First-principles data

Within r²SCAN, CrB-type scandium monosilicide (pressurized to 5 GPa) is found to have a longest Sc bond length in the first coordination shell of 2.913 Å and a ΔV/V of -4.202 %.
Within r²SCAN, ScGe (Cmcm) (+1.6% biaxial strain in the (001) plane) is found to have a longest Sc bond length in the first coordination shell of 3.085 Å and a (001) out-of-plane strain of -0.896 %.
Within r²SCAN, Sc4PAsBi2 (P2/m) (at 1.5 GPa) is found to have a longest Sc bond length in the first coordination shell of 2.982 Å and a ΔV/V of -1.817 %.
Within r²SCAN, Rb2YScSe4 (P2/m) (+1.2% uniaxial strain along [001]) is found to have a longest Sc bond length in the first coordination shell of 2.782 Å and an average strain perpendicular to the loading direction of -0.272 %.
Within r²SCAN, Sc₂NiAs (#38) is found to have a longest Sc bond length in the first coordination shell of 2.938 Å.
YSc₃O₈ (#8) (ε_biax = -1.6% in the (010) plane) was studied in r²SCAN, where its longest Sc bond length in the first coordination shell equals 2.296 Å and its (010) out-of-plane strain equals 1.858 %.
ordered Sc₀.₅In₀.₅N (#59) (-3% strain applied along the [001] axis) was studied in r²SCAN, where its longest Sc bond length in the first coordination shell equals 2.327 Å and its average strain perpendicular to the loading direction equals 0.729 %.
Within r²SCAN, YSc₂AlN₄ (#65) (ε_biax = +2.4% in the (010) plane) is found to have a longest Sc bond length in the first coordination shell of 2.304 Å and a (010) out-of-plane strain of -2.086 %.
Sc₃AlSi₂ (#71) was studied in r²SCAN, where its longest Sc bond length in the first coordination shell equals 3.216 Å.
Within r²SCAN, wolframite-type scandium orthotantalate (#13) (-2% strain applied along the [100] axis) is found to have a longest Sc bond length in the first coordination shell of 2.168 Å and an average strain perpendicular to the loading direction of 0.801 %.